DFT results

Formula; Symmetry; Case; Theory; Calculated widest gap near the Fermi level [eV]; Calculated gap between filled and empty levels [eV]; Net spin moment of the cell [μB]; Largest spin moment on one atom [μB]
Sc₂InAl₃N₆; #25; Zn incorporated on the Al sublattice (site 3 of 3), 1 out of 12; HSE12s; 1.689; 0.368; 1; 0.212